{"compound": "double perovskite MgLa2GeO6", "system": "Ta_Mg center, on 1 of 4 sublattice sites", "method": "hybrid DFT (HSE06)", "theoretical widest gap near the Fermi level [eV]": 3.710, "theoretical gap between filled and empty levels [eV]": 1.779, "net spin moment of the cell [μB]": 3, "largest spin moment on one atom [μB]": 1.226}